Simulation summary

| Formula | Method | Remark | Result |
|---|---|---|---|
| single-layer arsenene on a Ru (10-11) electrode | r2SCAN+rVV10 with HSE06 band edges | the sheet didn't stay whole; this method failed a lab check: a barrier's change between two contacts, against spectra | electron Schottky barrier 0.973 eV; hole Schottky barrier 1.132 eV |
| Cm ScAl3N4(010) [wurtzite (11-20)] on P-3m1 ZrSe2(0001) | r2SCAN+rVV10 | - | work of separation 0.41 J/m2; shortest film–substrate distance 2.72 Å; interface dipole barrier -0.50 eV |
| monolayer PbI<sub>2</sub> stacked on monolayer Bi<sub>2</sub>Te<sub>2</sub>Se | r2SCAN+rVV10 with HSE06 band edges | this method failed a lab check: barrier for holes | valence-band edge of Bi<sub>2</sub>Te<sub>2</sub>Se above that of PbI<sub>2</sub> 1.118 eV |
| single-layer WSi<sub>2</sub>N<sub>4</sub> on a NiTe<sub>2</sub> electrode | r2SCAN+rVV10 with HSE06 band edges | this method failed a lab check: a barrier's change between two contacts, against spectra | electron Schottky barrier 1.583 eV; hole Schottky barrier 1.111 eV |